When Sc4MoWN8 [F222] is calculated with r2SCAN+SOC, the electron band mass is 0.41 m_0.
When Mn₆SiGe₂ [P6̄2m] is calculated with MACE-MPA-0 (machine-learned potential) (remark: doubtful: it relaxed to a cell whose proportions differ from the given one's by over 8%; without LO-TO splitting), the ω_max(Γ) is 385 cm^-1.